monoclinic Cs₃Ce₂ScTe₆ (C2/m) was studied in DFT-HSE06, where its computed smallest valence-to-conduction band separation at the same k-point equals 2.49 eV. rhombohedral BiZrS₂ (R3̄m) was studied in DFT-r2SCAN, where its electron occupation of the 6s subshell per bismuth atom equals 1.9, its occupied Bi 6s band center relative to the Fermi level equals -10.98 eV, its electron occupation of the 6p subshell per bismuth atom equals 2.8, its occupied Bi 6p band center relative to the Fermi level equals -2.89 eV, its electron occupation of the 4d subshell per zirconium atom equals 2.9 and its electron occupation of the 3p subshell per sulfur atom equals 4.6. Within DFT-r2SCAN, tetragonal MoZnSn₄ (I4/mcm) is found to have an electron occupation of the 4d subshell per molybdenum atom of 5.7, an occupied Mo 4d band center relative to the Fermi level of -1.66 eV, an electron occupation of the 3d subshell per zinc atom of 10, an occupied Zn 3d band center relative to the Fermi level of -7.07 eV, an electron occupation of the 5s subshell per tin atom of 1.5 and an occupied Sn 5s band center relative to the Fermi level of -6.94 eV. Y2NbRh5Ga2 (P4/mbm) was studied in DFT-r2SCAN, where its formation energy from the elements equals -0.80 eV per atom. Within r2SCAN+rVV10, monoclinic La₄SnPTe₂ (P2/m) is found to have a real part of the dielectric function at 633 nm of 6.3 and an ε2 at 633 nm of 6.4. monoclinic KAsSe₂ (Cc) was studied in r2SCAN+rVV10, where its electron band mass equals 0.91 m0. monoclinic NaTl₂WF₆ (C2/m) was studied in DFT-HSE06, where its computed band-gap energy equals 1.90 eV. Within DFT-HSE06, orthorhombic NaH₂F₃ (Pnma) is found to have a computed band-gap energy of 9.65 eV. Within DFT-r2SCAN, monoclinic W₅Mo (C2/m) is found to have a NN W–Mo separation of 2.74 Å and a W–W nearest-neighbor distance of 2.74 Å. scheelite-type YVO₄ was studied in r2SCAN shifted to the HSE06 gap, where its n(E ⊥ c) at 589 nm equals 2.26 and its refractive index at 589 nm for light polarized along c equals 2.14. In the lab, YVO4 (I41/amd) shows a refractive index of 2.1486 (single crystal, at 1550 nm, along c). In the lab, YVO4 (tetragonal, I41/amd) shows a refractive index of 1.96 (at 1064 nm, in the basal plane). Within DFT-r2SCAN, tetragonal Y₃Co₄B₄N₃ (I4/mmm) (remark: metallic, and in good metals electrons carry most of the heat) is found to have a Pugh's ratio B/G of 1.87, a P-wave velocity VP of 7.56 km s⁻¹, a shear wave velocity of 4.22 km s⁻¹, an average elastic wave velocity vm of 4.70 km s⁻¹, a θ_Debye of 633 K and an amorphous limit of the lattice thermal conductivity of 1.8 W/m-K. Within DFT-r2SCAN, tetragonal Ba₂NiPt₃Sb₄ (P4̄m2) is found to have a Ba 5d PDOS at EF (states/eV/Ba atom) of 0.45, a Ni 3d PDOS at EF (states/eV/Ni atom) of 1.14, a Pt 5d PDOS at EF (states/eV/Pt atom) of 0.35, a Sb 5s PDOS at EF (states/eV/Sb atom) of 0.068 and a Sb 5p PDOS at EF (states/eV/Sb atom) of 0.48. monoclinic Nb₄CoRu₅ (C2/m) was studied in DFT-r2SCAN, where its zz component of the Co electric-field-gradient tensor in its principal axis system equals 4.14 ×10²¹ V/m², its EFG asymmetry (Co) equals 0.50, its Co quadrupolar coupling constant CQ (absolute value) equals 42.1 MHz and its highest nuclear quadrupole resonance frequency of cobalt equals 8.78 MHz. Within DFT-r2SCAN, orthorhombic WRu₆Al₅ (Cmmm) is found to have a zz component of the W electric-field-gradient tensor in its principal axis system of -1.38 ×10²¹ V/m² and an EFG asymmetry (W) of 0.47. Within DFT-r2SCAN, rhombohedral Zr₃Co₇Cu₂ (R3̄m) is found to have a g(EF) of 0.59 per eV per atom. Within DFT-r2SCAN, ThCo (Cmcm) is found to have a NN Th–Co separation of 2.74 Å.